[DFT (LDA)] ordered Al0.25In0.75Sb in No. 215: energy of mixing ΔE_mix (reference states: InSb and AlSb, both in space group F-43m) = 4.816 meV per atom
[PBE0] ordered Al0.5In0.5Sb in No. 115 (remark: doubtful: it includes the strain energy of another functional's geometry): energy of mixing ΔE_mix (reference states: InSb and AlSb, both in space group F-43m) = 7.020 meV per atom